## layered hexagonal (held flat) AlN with Mg on 16.7% of the cation sites and Zr on 16.7% of the cation sites, clamped to the wurtzite phase's (0001) plane at -2% biaxial strain, one quasi-random Al32Mg8Zr8N48 cell
HSE06 on r2SCAN+rVV10 geometries results
remark: not checked against measurements
highest filled level relative to the wurtzite film's (aligned at the anions): 0.86 eV
lowest empty level relative to the wurtzite film's (aligned at the anions): -0.58 eV

## planar-constrained hexagonal h-ZnO with 25% of the cations replaced by Be, clamped to the wurtzite phase's (0001) plane at +2% biaxial strain, one quasi-random Zn36Be12O48 cell
HSE06 on r2SCAN+rVV10 geometries results
remark: not checked against measurements
highest filled level relative to the wurtzite film's (aligned at the anions): 0.06 eV
lowest empty level relative to the wurtzite film's (aligned at the anions): 0.18 eV

## layered hexagonal (held flat) GaN with Gd on 33.3% of the cation sites, clamped to the wurtzite phase's (0001) plane at -1% biaxial strain, one quasi-random Ga32Gd16N48 cell
HSE06 on r2SCAN+rVV10 geometries results
remark: not checked against measurements; 4f levels left out
highest filled level relative to the wurtzite film's (aligned at the anions): 0.42 eV
lowest empty level relative to the wurtzite film's (aligned at the anions): -0.15 eV

## Al0.75Sc0.25N with 6.25% cation-site Zr doping compensated by 2.08% cation-site vacancies in the layered-hexagonal (h-BN-type) phase, layers held planar, clamped to the wurtzite phase's (0001) plane at 0% biaxial strain, one quasi-random Al32Sc12Zr3N48 cell
HSE06 on r2SCAN+rVV10 geometries results
remark: not checked against measurements
highest filled level relative to the wurtzite film's (aligned at the anions): 0.66 eV
lowest empty level relative to the wurtzite film's (aligned at the anions): -0.28 eV

## planar-constrained hexagonal h-GaN with 33.3% of the cations replaced by Lu, clamped to the wurtzite phase's (0001) plane at -2% biaxial strain, one quasi-random Ga32Lu16N48 cell
HSE06 on r2SCAN+rVV10 geometries results
remark: not checked against measurements
highest filled level relative to the wurtzite film's (aligned at the anions): 0.54 eV
lowest empty level relative to the wurtzite film's (aligned at the anions): -0.14 eV